Simulation summary

At the DFT-r2SCAN level, heavily doped InGaZnO<sub>4</sub> (R3m) in which 1.4×10²¹ zirconium atoms per cm³ replace 11.1% of the gallium atoms (Ga and Zn ordered into separate layers, periodic impurities in the neutral charge state, lattice vectors from r2SCAN before doping, SOC off) (remark: not checked against measurements) shows a Fermi level above the conduction band edge of 1.286 eV.
At the LAK on r²SCAN geometries level, ZnO (P63mc) with In on 1.39% of the Zn sites (5.9×10²⁰ cm⁻³) (periodic array of neutral dopants, at the undoped r2SCAN lattice, no spin-orbit coupling) (remark: not checked against measurements) shows a Fermi level above the conduction band edge (undoped host with as many electrons in rigid bands) of 0.835 eV and a density of states at the Fermi level (undoped host with as many electrons in rigid bands) of 1.4e+21 per eV per cm³.
According to LAK on r²SCAN geometries, heavily tellurium-doped 3C-SiC (F-43m) with 0.926% silicon-site substitution (4.5×10²⁰ cm⁻³) (periodic charge-neutral doping, pristine r2SCAN lattice constants, SOC not included) (remark: not checked against measurements) has a Fermi level above the conduction band edge (undoped host with as many electrons in jellium) of 0.457 eV.
At the LAK on r²SCAN geometries level, ZnO (space group P63mc) with 1.39% Ge occupancy of the Zn sites (5.9×10²⁰ Ge atoms per cm³) (periodic charge-neutral doping, pristine r2SCAN lattice constants, SOC not included) (remark: not checked against measurements) shows a Fermi level above the conduction band edge of 1.195 eV.
According to DFT-r2SCAN, Sb-substituted 4H-SiC (P63mc, dopant concentration 7.6×10²⁰ cm⁻³, 1.56% of Si positions) (neutral dopants periodically arranged on hexagonal sites (4 C neighbors, symmetry 3m), undoped lattice constants from r2SCAN, SOC omitted) (remark: not checked against measurements; another form is close in energy, and other methods may prefer it) has a Fermi level above the conduction band edge (undoped host with as many electrons in rigid bands) of 0.290 eV and a density of states at the Fermi level (undoped host with as many electrons in rigid bands) of 5.7e+21 per eV per cm³.
According to TASK on r²SCAN geometries, SiGe (F-43m) with P on 3.7% of the Ge sites (8.7×10²⁰ cm⁻³) (ordered alloy, periodic array of neutral dopants, at the undoped r2SCAN lattice, no spin-orbit coupling) (remark: not checked against measurements) has a Fermi level above the conduction band edge (undoped host with as many electrons in jellium) of 0.263 eV.
At the LAK on r²SCAN geometries level, 4H-SiC (P63mc) with N on 0.781% of the C sites (3.8×10²⁰ cm⁻³) (periodic array of neutral dopants, site beside 4 Si (hexagonal), at the undoped r2SCAN lattice, site symmetry 3m, no spin-orbit coupling) (remark: not checked against measurements; another form is close in energy, and other methods may prefer it) shows a Fermi level above the conduction band edge (undoped host with as many electrons in jellium) of 0.207 eV.
According to DFT-r2SCAN, 3C-SiC (F-43m) with As on 6.25% of the Si sites (3.0×10²¹ cm⁻³) (periodic array of neutral dopants, at the undoped r2SCAN lattice, no spin-orbit coupling) (remark: not checked against measurements) has a Fermi level above the conduction band edge of 0.925 eV.
According to TASK on r²SCAN geometries, the P42/mnm phase of SnO<sub>2</sub> in which tantalum substitutes for 2.08% of the tin atoms (5.7×10²⁰ dopants per cm³) (periodic charge-neutral doping, pristine r2SCAN lattice constants, SOC not included) (remark: not checked against measurements) has a Fermi level above the conduction band edge of 0.808 eV.
At the DFT-r2SCAN level, 4H-SiC (P63mc) doped with bismuth to 1.3×10²¹ cm⁻³ (2.78% of the carbon sites) (neutral dopants periodically arranged on hexagonal sites (4 Si neighbors, symmetry 3m), undoped lattice constants from r2SCAN, SOC omitted) (remark: not checked against measurements; another form is close in energy, and other methods may prefer it) shows a Fermi level above the conduction band edge (undoped host with as many electrons in jellium) of 0.379 eV.
At the LAK on r²SCAN geometries level, monoclinic β-Ga<sub>2</sub>O<sub>3</sub> (C2/m) with 1.67% of the Ga atoms replaced by Ge (6.3×10²⁰ cm⁻³) (ordered array of neutral impurities, 4 nearest-neighbor O, pure host's r2SCAN lattice, local symmetry C<sub>s</sub>, spin-orbit coupling neglected) (remark: not checked against measurements; another form is close in energy, and other methods may prefer it) shows a Fermi level above the conduction band edge (undoped host with as many electrons in jellium) of 0.820 eV.
According to LAK on r²SCAN geometries, Zn-site-doped ZnO (P63mc, [Si]/([Si]+[Zn]) = 6.25%, N_Si = 2.6×10²¹ cm⁻³) (periodic charge-neutral doping, pristine r2SCAN lattice constants, SOC not included) (remark: not checked against measurements) has a Fermi level above the conduction band edge (undoped host with as many electrons in jellium) of 2.400 eV.
According to HSE06 on r²SCAN geometries, heavily nitrogen-doped 3C-SiC (F-43m) with 1.56% carbon-site substitution (7.6×10²⁰ cm⁻³) (periodic charge-neutral doping, pristine r2SCAN lattice constants, SOC not included) (remark: not checked against measurements) has a Fermi level above the conduction band edge (undoped host with as many electrons in rigid bands) of 0.431 eV and a density of states at the Fermi level (undoped host with as many electrons in rigid bands) of 2.8e+21 per eV per cm³.
According to LAK on r²SCAN geometries, Si<sub>3</sub>Ge (P-4m2) doped with antimony to 3.8×10²⁰ cm⁻³ (3.12% of the germanium sites) (ordered alloy, periodically repeated neutral dopants, lattice constants fixed at the undoped r2SCAN values, no SOC) (remark: not checked against measurements) has a Fermi level above the conduction band edge (undoped host with as many electrons in rigid bands) of 0.268 eV and a density of states at the Fermi level (undoped host with as many electrons in rigid bands) of 3.2e+21 per eV per cm³.
According to HSE06 on r²SCAN geometries, Ga-site-doped GaN (P63mc, [Si]/([Si]+[Ga]) = 6.25%, N_Si = 2.7×10²¹ cm⁻³) (periodic charge-neutral doping, pristine r2SCAN lattice constants, SOC not included) (remark: not checked against measurements) has a Fermi level above the conduction band edge (undoped host with as many electrons in rigid bands) of 1.897 eV and a density of states at the Fermi level (undoped host with as many electrons in rigid bands) of 3.6e+21 per eV per cm³.
At the HSE06 on r²SCAN geometries level, P-4m2 Si<sub>3</sub>Ge with 3.12% of the Ge atoms replaced by P (3.8×10²⁰ cm⁻³) (ordered alloy, periodically repeated neutral dopants, lattice constants fixed at the undoped r2SCAN values, no SOC) (remark: not checked against measurements) shows a Fermi level above the conduction band edge (undoped host with as many electrons in rigid bands) of 0.297 eV and a density of states at the Fermi level (undoped host with as many electrons in rigid bands) of 3e+21 per eV per cm³.